DFT results

With RPBE, we obtain for the (001) surface of MnPd5Cd2 [C2/m] a H adsorption energy (RPBE) of -0.22 eV.